Calculated properties

* Sr3AcMn2O8 in Amm2, no. 38, at 300 K: r²SCAN+U median phonon MFP for thermal transport 31 nm, median heat-carrier speed 3.1 km/s, median relaxation time τ of the heat carriers 11 ps